Computed values

H6InGaN2F6 [Cm] / DFT (PBEsol) / mixing enthalpy with respect to Aem2 H3GaNF3 and Aem2 H3InNF3 -1.056 meV/atom